Within r²SCAN+D3(BJ), Cs2IrFCl5 (I4mm) is found to have a total magnetic moment per atom of 0.11 μB/atom.